DFT-LDA predicts that CrRh3 (Pm-3m, #221) has a DOS within ~0.4 eV of E_F of 1.085 states/eV per atom, a spin polarisation near the Fermi level of 32.22 % and a highest spin moment of any atom of 1.588 Bohr magnetons. LDA (VWN) predicts that HfZr2Ni4Ge2Si2 (Immm, #71) has a DOS within ~0.4 eV of E_F of 0.410 states/eV per atom. r2SCAN+D3(BJ) predicts that nitrogen incorporated on the oxygen sublattice in Sr2CoO2Br2 (I4/mmm, #139) (sublattice concentration 1/10) has a DOS within ~0.4 eV of E_F of 0.062 states/eV per atom, a spin polarisation near the Fermi level of -18.99 %, a net spin magnetic moment per cell of 14 Bohr magnetons and a highest spin moment of any atom of 2.487 Bohr magnetons. r2SCAN meta-GGA gives InGa6P2N2Sb3 (Cm, #8) a DOS within ~0.4 eV of E_F of 0.103 states/eV per atom. DFT (PBEsol) gives indium incorporated on the titanium sublattice in AgMnTiS4 (Imma, #74) (sublattice concentration 1/4) a DOS within ~0.4 eV of E_F of 0.485 states/eV per atom, a net spin magnetic moment per cell of 0.062 Bohr magnetons and a highest spin moment of any atom of 2.845 Bohr magnetons. HSE06 hybrid DFT predicts that Zr4Pt2Pd2AlGa3 (Imm2, #44) has a DOS within ~0.4 eV of E_F of 0.505 states/eV per atom. rVV10 gives PtSSe (C2/m) (remark: doubtful: it relaxed to a cell whose proportions differ from the given one's by over 8%) a DOS within ~0.4 eV of E_F of 0.187 states/eV per atom. r2SCAN meta-GGA predicts that a neutral gold antisite on the bismuth site in Pd3AuBi2Sb6 (R-3, #148) (cell size N_atoms = 48) has a DOS within ~0.4 eV of E_F of 0.391 states/eV per atom. HSE06 hybrid DFT gives PuO2 (Fm-3m) (remark: doubtful: the cells may be in different spin or electronic states, so their differences needn't come from the stated change) a DOS within ~0.4 eV of E_F of 0.609 states/eV per atom and a highest spin moment of any atom of 3.753 Bohr magnetons. DFT-LDA predicts that In substituting for Al in Fe4AlSi3 (P4/mmm) (1 in 4) has a DOS within ~0.4 eV of E_F of 0.556 states/eV per atom. OFR2 gives indium incorporated on the aluminum sublattice in Y3AlN (Pm-3m, #221) (sublattice concentration 1/8) a DOS within ~0.4 eV of E_F of 0.393 states/eV per atom. HSE06 hybrid DFT gives niobium incorporated on the hafnium sublattice in HfCrPt6 (P4/mmm, #123) (sublattice concentration 1/4) a DOS within ~0.4 eV of E_F of 0.488 states/eV per atom, a spin polarisation near the Fermi level of 16.58 %, a net spin magnetic moment per cell of 13.43 Bohr magnetons and a highest spin moment of any atom of 3.554 Bohr magnetons. HSE06 hybrid DFT predicts that tin incorporated on the aluminum sublattice (next to 7 Ag and 5 Al) in Ag5Al7 (P2/m, #10) (sublattice concentration 1/14) has a DOS within ~0.4 eV of E_F of 0.283 states/eV per atom. r2SCAN meta-GGA predicts that a neutral vacant oxygen site (next to 2 Mo and 1 Nb) in NbMoO4 (I-4m2, #119) (cell size N_atoms = 30) has a DOS within ~0.4 eV of E_F of 0.282 states/eV per atom. DFT-LDA predicts that a neutral tin antisite on the copper site in Ni6AuCu2Sn3 (I4/mmm, #139) (cell size N_atoms = 24) has a DOS within ~0.4 eV of E_F of 0.536 states/eV per atom. DFT (PBEsol) predicts that a neutral Al-on-Cu antisite (11-fold site) in TiCu3Al2 (P63/mmc) (48-atom cell) has a DOS within ~0.4 eV of E_F of 0.457 states/eV per atom. r2SCAN+rVV10 predicts that nickel incorporated on the palladium sublattice (10-fold site) in HfPdGa (P-62c, #190) (sublattice concentration 1/12) has a DOS within ~0.4 eV of E_F of 0.365 states/eV per atom. rMS-RPBEl gives lead incorporated on the antimony sublattice in CoZnSb (F-43m, #216) (sublattice concentration 1/8) a DOS within ~0.4 eV of E_F of 0.720 states/eV per atom. r2SCAN meta-GGA gives Ga7AlN5As3 (Cm, #8) a DOS within ~0.4 eV of E_F of 0.076 states/eV per atom. DFT (PBEsol) gives a neutral vacant zinc site (4-fold site) in Ba2Au4Zn3Ga (P-4m2, #115) (cell size N_atoms = 30) a DOS within ~0.4 eV of E_F of 0.492 states/eV per atom. DFT-LDA gives a neutral Sc-on-La antisite in LaScNi4 (F-43m) (24-atom cell) a DOS within ~0.4 eV of E_F of 0.768 states/eV per atom. DFT (PBEsol) gives a neutral Ge vacancy (site 1 of 6) in Sn4Ge3 (P1) (28-atom cell) (remark: doubtful: a label or description may not fit the structure that was computed) a DOS within ~0.4 eV of E_F of 0.295 states/eV per atom. HSE06 hybrid DFT gives a neutral vacant lanthanum site in La2Pd4InSi3 (P-4m2, #115) (cell size N_atoms = 30) a DOS within ~0.4 eV of E_F of 0.431 states/eV per atom. DFT (PBEsol) predicts that a neutral vacant germanium site (site 2 of 2) in Si2CGe (Pmc2_1, #26) (cell size N_atoms = 32) has a DOS within ~0.4 eV of E_F of 0.148 states/eV per atom.